DFT results

Crystal & Space group & System & Method & Remark & Energy of substitution [eV] \\
\hline
ScFrSe$_2$ & P6$_3$/mmc, No. 194 & Cs substitutional on Fr, on 1 of 8 sublattice sites & BEEF-vdW & doubtful: it includes the strain energy of another functional's geometry & -0.2 \\
ScSe2 & - & Zr substituting for Sc in a sheet, 1 in 12 & hybrid DFT (HSE06) & - & 0.8 \\
MgNi2AsO6 & R3 & Te substituting for As, 1 in 4 & AM05 & doubtful: it includes the strain energy of another functional's geometry & 1.2 \\
SnPSe$_3$ & Pc, No. 7 & Si substitutional on P (site 1 of 2), on 1 of 8 sublattice sites & DFT (r2SCAN) & doubtful: this method may have relaxed the cell to another structure than the given one & -0.3 \\